Calculated properties

WMo2Co2(110) surface [I4mm, No. 107], 4.4 Å thin film | r2SCAN meta-GGA | calculated band gap 0.00 eV
PdAu6In [Fmmm, No. 69] | GGA-PBEsol | calculated band gap 0.00 eV
KZnP(11-20) surface [P63/mmc, No. 194], 8.1 Å thin film | HISS | calculated band gap 2.31 eV
ordered MgGeP0.5Sb0.5As [C2, No. 5] | HSE06 hybrid DFT | calculated band gap 1.46 eV
Zr4FeCu3(110) surface [P4/mmm, No. 123], 11.3 Å thin film | HSE06 hybrid DFT | calculated band gap 0.00 eV
cobalt chromate (CoCrO4) [Cmcm, No. 63], (110)-oriented surface, 13.4 Å thin film | HSE06 hybrid DFT | calculated band gap 2.34 eV
Sr2VInAl2S8 [P-42m, No. 111] | r2SCAN meta-GGA | calculated band gap 1.11 eV
Co2Pd2Ni3 [R3m, No. 160] | r2SCAN meta-GGA | calculated band gap 0.00 eV
Ti2Mo3S10 [Cm, No. 8], freestanding sheet, layer count 1 | rVV10 (remark: doubtful: the gap is so narrow that the bands may be crossed or inverted) | calculated band gap 0.04 eV
strontium tellurate (SrTeO4) [P2/c, No. 13] | PBEsol+D3(BJ) | calculated band gap 1.93 eV
Mg2Ir2Al [Immm], (100) surface, 7.8 Å film | HSE06 hybrid DFT | calculated band gap 0.00 eV
B2 TiRu(110) surface, 8.6 Å thin film | DFT-LDA | calculated band gap 0.00 eV; vs expt.: bulk TiRu (B2, Pm-3m): band gap = 0 eV (a metal, no gap)
Ag3Te(100) surface [I4/mmm, No. 139], 4.3 Å thin film | GGA-PBEsol | calculated band gap 0.00 eV
Ta2MoN3 [P-62m] | HSE06 hybrid DFT | calculated band gap 0.00 eV
tungsten(VI) oxide (WO3) [P21/m, No. 11] | DD-RSH-CAM | calculated band gap 2.52 eV; vs expt.: WO3 (phase not stated): band gap = 2.8 eV (indirect, approximate)
Nb2VMo(110) surface [Fm-3m, No. 225], 4.5 Å thin film | HSE06 hybrid DFT | calculated band gap 0.00 eV
Fe5Ir [Cmmm], (100) surface, 4.0 Å film | HSE06 hybrid DFT | calculated band gap 0.00 eV
Mg2InN [P63/mmc], (11-20) surface, 6.4 Å film | r2SCAN meta-GGA | calculated band gap 0.00 eV
RuCoCu2Al5(010) surface [Imm2, No. 44], 6.2 Å thin film | GGA-PBEsol | calculated band gap 0.00 eV
Ca2AuGa [Fm-3m, No. 225] | GGA-PBEsol | calculated band gap 0.00 eV
LaAlWO6 [P312], (11-20) surface, 5.1 Å film | HISS+SOC | calculated band gap 5.28 eV
TiCu2Al(110) surface [Fm-3m, No. 225], 4.2 Å thin film | HSE06 hybrid DFT | calculated band gap 0.00 eV
SbBO3 [P-1] | HSE03 | calculated band gap 3.90 eV
Fe3Al2(010) surface [Fdd2, No. 43], 9.2 Å thin film | HISS | calculated band gap 0.00 eV